Computed values

rev-vdW-DF2 predicts that an adlayer of TiCp on Al-terminated Al3Ti(110) (1.87 nm² cell) (remark: not checked against measurements; the program warned about an electronic state) has a mean reaction energy per adsorbate for forming the adlayer from Ti(s), CH4(g) and H2(g), at 1.6 nm⁻² of 3.90 eV, a mean reaction energy per adsorbate for forming the adlayer from Ti(s), CH4(g) and H2(g), at 3.7 nm⁻² of 4.14 eV and a mean reaction energy per adsorbate for forming the adlayer from Ti(s), CH4(g) and H2(g), at 4.3 nm⁻² of 4.34 eV.

r2SCAN gives the symmetric tilt grain boundary in hcp Ru with tilt axis [1-100] and grain boundary plane (22-49) a minimum Ru-Ru distance of 2.28 Å.

r2SCAN + a Boltzmann size-effect model predicts that θ-CuAl2 (I4/mcm) ((101) top surface, current in that plane and perpendicular to [11-1], single crystal with fully diffuse surfaces) (remark: not checked against measurements; its bulk resistivity comes from a calculation that missed its lab check) has a resistivity at 295 K for a film thickness of 5 nm of 12.7 μΩ cm, a resistivity at 295 K for a film thickness of 10 nm of 9.27 μΩ cm and a resistivity at 295 K for a film thickness of 20 nm of 7.39 μΩ cm.

PBEsol gives the band of the symmetric C-H stretch of CH3 bonded to Si (3 modes per cell) at the reacting site after the step O-H* + SiMe3(NMe2) → O-SiMe3* + HNMe2 on hydroxylated m-HfO2(001) (7.6 μ-OH per nm²) (in-plane cell area of 1.1 nm²) (remark: the product may have lower forms) an average length of the stretching bonds of 1.104 Å.

harmonic transition-state theory on optB88-vdW//rev-vdW-DF2 predicts that the reaction SiCl2F2* → SiClF2* + Cl* on Ru/Si-terminated CsCl-type RuSi(110) (remark: the same calculation in rev-vdW-DF2 missed its lab check on barriers) has a log10 of the forward rate constant in s⁻¹ at 200 °C of 4.1, a log10 of the forward rate constant in s⁻¹ at 300 °C of 5.4, a log10 of the forward rate constant in s⁻¹ at 400 °C of 6.3, a log10 of the reverse reaction rate per site in s⁻¹ at unit coverages and 300 °C of -1.9 and a base-10 logarithm of the reactive sticking coefficient at 300 °C of -7.3.

HSE06-D3(BJ)//r2SCAN+rVV10 gives the reaction H(g) + Cl* → HCl(g) (abstraction by a radical) at a surface Ge atom on Ge(001)-(2×1)-Cl surface (A = 2.56 nm² per surface cell) (remark: r2SCAN+rVV10 missed its lab check on barriers) an energy barrier measured from the adsorbed state of 0.14 eV, an ETS relative to separated reactants of 0.12 eV, an Eb,rev referenced to the adsorbed products of 1.26 eV and an Ea,overall incl. desorption (largest energy increase from any state to a later one) of 0.28 eV.

r2SCAN+rVV10//rev-vdW-DF2 gives cyclic C(CH2CH3)CH2CH2CH2CH adsorbed on the Rh(111) surface (remark: the same calculation in rev-vdW-DF2 missed its lab check on binding energies; the slab's lower magnetic state isn't used) an adsorption free energy in the harmonic approximation at 200 °C and 10 Pa of -0.52 eV, an adsorption free energy in the harmonic approximation at 300 °C and 10 Pa of -0.23 eV and an adsorption free energy in the harmonic approximation at 400 °C and 10 Pa of 0.05 eV.

PBEsol ΔSCF on r2SCAN+rVV10 geometries predicts that a surface Ti atom (bonded to H and 8 Si, and to S of the adsorbate; level with the adsorbate-free surface's top heavy atom) beside reacted H2S (split into SH (on Si and Ti) and H (on Si and Ti)) on clean C54 TiSi2(001) surface (surface coverage 0.64 nm⁻²) (remark: its lab check passed, but had no case like this; the thin slab distorts; the surface is metastable, as it has a lower form; its calibration, in a metal, may not carry over; other products may be lower) has a Ti 2p3/2 BE (vs. EF, one-point calibration to experiment) of 453.93 eV.

r2SCAN ΔSCF predicts that a Zn atom (neighbours O at 1.98, 1.99 and 2.01 Å; H at 1.73 Å; nearest metal Ga at 3.13 Å; 1.73 Å from the defect) at interstitial H (charge -1; as H on metal; nearest metals Zn at 1.7 Å, Zn at 1.8 Å, Zn at 3.5 Å, Ga at 3.6 Å and In at 3.7 Å) in a-InGaZnO4 at a low density of 5.24 g/cm³ (remark: not checked against measurements; a learned potential made the glass; usually not the lowest form at this charge; includes a lasting rearrangement of the glass; without the cell's charged background, about 0.2 eV higher per unit of positive charge) has a XPS chemical shift ΔEb of the Zn 2p level relative to its mean in the defect-free film of -0.54 eV.

HSE06 (relaxed in HSE06) gives Cl-doped amorphous In-Zn-O (one Cl_O, In:Zn = 1:5) (replacing O that was bonded to Zn at 1.94, 1.94, 2.03 and 2.14 Å, Fermi energy at the conduction band edge, with respect to ½Cl2 and ½O2) (remark: a learned potential made the glass; not checked against measurements; one site in one model; includes a lasting rearrangement of the glass) a defect formation energy, q = -1 of 3.29 eV.

HSE06 on r2SCAN+rVV10 geometries predicts that Ti-site co-substituted α-PbO2-type TiO2 (4 Ga + 4 Ta, 8-f.u. cell) (most stable arrangement identified, cell fully relaxed at 0 GPa) (remark: the same calculation in r2SCAN+rVV10 missed its lab check; these methods wrongly put other TiO2 phases below rutile; the α-PbO2-type cell's phonons weren't tested) has an E_rel (rutile reference) of -89.4 meV per formula unit.

PBEsol on r2SCAN geometries predicts that slip on (201) with slip vector [010] in Cu3Ge (No. 59) (slip between neighbouring atomic layers 1.47 Å apart, cell setting with b < c < a) (remark: not checked against measurements) has an unstable SFE with out-of-plane relaxation only of 1302 mJ/m².

HSE06-D3(BJ)//r2SCAN+rVV10 predicts that the etch step (*O)3SiH + HCl(g) → (*O)3SiCl + H2(g) (HCl replacing H) on α-cristobalite SiO2(101) with 4.9 Si-H per nm² (simulation cell of 1.63 nm²) has a position of the slab's lowest empty electronic level after the step and loss of any gaseous product (vacuum level set to zero) of -0.61 eV.

transition-state theory on r2SCAN+rVV10 (no better than guessing on published processes) gives the initial uptake of tetrakis(dimethylamido)titanium after the inhibitor acetic acid (100 Pa; a full layer wherever it stays) on bare Ru(0001) versus amorphous Si3N4 with surface densities of 4.3 nm⁻² NH2 and 4.3 nm⁻² NH (precursor supplied at 10 Pa) (remark: this method missed its lab check on sticking probabilities; first steps on ideal surfaces, not a film's selectivity; one patch of a glass that a learned potential made; the slab has a lower form; this approach missed its lab check on selectivity; uptake on Ru(0001) is rough) a log10 of the uptake selectivity for Ru(0001) over Si3N4 (ratio of rates) at 150 °C of -33.4, a log10 of the uptake selectivity for Ru(0001) over Si3N4 (ratio of rates) at 250 °C of -27.4 and a log10 of the uptake selectivity for Ru(0001) over Si3N4 (ratio of rates) at 350 °C of -23.4.

HSE06 gives O interstitial in 5:1:3 (In:Ga:Zn) amorphous In-Ga-Zn oxide (at a site where it rests at charge 0 as a peroxide ion, with O bonded to In at 2.17 Å, In at 2.21 Å, and O bonded to Zn at 2.00 Å, Zn at 2.07 Å, Zn at 2.19 Å, Fermi level at the conduction band minimum, against ½O2) (remark: a learned potential made the glass; not checked against measurements, and a related check on crystals missed; one site in one model) a defect formation energy, q = 0 of 0.83 eV and a defect formation energy, q = -2 of -1.01 eV.

r2SCAN ΔSCF gives a Ga-on-Hf substitution neighboring a N-on-O substitution in HfZrO4 (No. 7) (polar orthorhombic phase, Hf and Zr in alternate (001) planes, charge -2, on the O site with 2 Hf at 2.12 to 2.24 Å and 2 Zr at 2.15 to 2.26 Å, atom: Ga with 4 O at 1.94 to 2.30 Å and 1 N at 1.95 Å, part of the defect) (remark: such values missed their lab check, which had only other elements) a Ga 2p XPS chemical shift vs. Ga on the Hf site (q = -1) of -0.42 eV, an initial-state Ga 2p binding-energy shift with respect to the Ga_Hf defect with charge -1 of -0.25 eV and a final-state component of the Ga 2p CLS (vs. Ga_Hf with q = -1) of -0.17 eV.

PBEsol gives polar orthorhombic (Pca21) Hf0.5Zr0.5O2 with Ce on 12.5% of the cation sites ((001) film at +2% biaxial strain, one quasi-random Hf14Zr14Ce4O64 cell, single domain, axis 1 the long one and 3 along the polarization as counted from fluorite) (remark: not checked against measurements) a stress-form piezoelectric constant (e33) of -2.22 C/m2, a stress-form piezoelectric constant (e31) of -2.77 C/m2, a stress-form piezoelectric constant (e32) of -1.85 C/m2, a stress-form piezoelectric constant (e15) of -0.48 C/m2 and a stress-form piezoelectric constant (e24) of 0.52 C/m2.

B2GP-PLYP-D3(BJ)//ωB97X-D3(BJ) predicts that the reaction Ir(C2H4)(CO)(g) + e⁻ → Ir(C2H4)(g) + CO⁺(g) + 2e⁻ (remark: not checked against measurements) has a thermochemical threshold Eth(0 K) of 16.50 eV.

one-shot HSE06 on r2SCAN+rVV10 orbitals and geometries predicts that a free-standing (110) slab of polar orthorhombic (Pca21) ZrO2 with 8 cation layers (top and bottom surfaces each with 1 NH replacing oxygen per 37 Å² cell, polar direction c) (remark: not checked against measurements) has a surface formation energy (mean of both faces, relative to the crystal and free NH3 and H2O at 0 K) of 2.01 J m⁻², an energy with respect to the bulk monoclinic (P21/c) phase and isolated NH3 and H2O molecules at 0 K of 645.6 meV per cation, a ΔE_bulk of the parent phase relative to the m-phase (P21/c) of 62.4 meV per cation and an energy per O-to-NH exchange on the clean film by reaction with NH3 and loss of H2O (products minus reactants) of 1.113 eV.

one-shot HSE06 on r2SCAN+rVV10 orbitals and geometries gives free-standing GeO2(110) (α-PbO2-type parent phase, Pbcn, No. 60, thickness of 4 cation layers) (indices in the a, b, c = 4.3, 5.3, 4.8 Å setting, adsorbate-free) (remark: this method missed its lab check; the k-mesh can miss a band edge) an ionization energy from the bulk VBM averaged over both surfaces of 9.14 eV.

PBEsol + Landauer transport predicts that P substituting for Sc at the Σ5 (210)[001] symmetric tilt grain boundary in L12 Al3Sc (2.68 solute atoms per nm²) (remark: the same calculation in r2SCAN missed its lab check on pure metals' clean boundaries; may not be converged) has a segregation-induced change in GB specific resistance of 0.39 fΩ m², a resistance-area product of 1.87 fΩ m², a R̄ of 52.0 % and a Landauer conductance per unit cross-sectional area of 0.2776 ×10¹⁵ S/m².

PBEsol on HSE06 geometries predicts that a Mg-on-Zn substitution neighboring a vacancy on the Zn sublattice in zincite (ZnO) (charge +1, spin 3/2, about Cs symmetry, nucleus: Mg with 4 O at 1.92 to 1.98 Å, part of the defect, 4.74 Å from the atom with the most spin) (remark: the isotropic part lacks core polarization) has a ²⁵Mg isotropic hyperfine coupling constant of 0.42 MHz and an anisotropic ²⁵Mg hyperfine coupling constant b (A∥ = a + 2b) of -0.04 MHz.

r2SCAN+rVV10//rev-vdW-DF2 predicts that the dissociation step *Co(CO)(NO) → *Co(CO) + *NO on the (110) facet of CoAl terminated by both Al and Co (remark: this method puts whole depositions too far uphill; the energy of spin polarization is rev-vdW-DF2's; the slab's lower magnetic state isn't used) has a reaction energy for separately adsorbed reactants and products of 0.57 eV.

PBEsol predicts that tetragonal P42/nmc Hf0.5Zr0.5O2 with Te substituting 12.5% of the cations (fully relaxed Hf14Zr14Te4O64 supercell, one special quasi-random structure) (remark: the same calculation in r2SCAN+rVV10 missed its lab check; the tetragonal cell is distorted, and is tetragonal only on average; the cell is held, and may deform if free; functionals disagree widely) has an average low-frequency dielectric constant at constant strain of 45.2, a smallest eigenvalue of the static εr tensor at zero strain change of 28.1, a second-largest principal static permittivity at constant strain of 43.0 and a largest principal static dielectric constant at fixed strain of 64.6.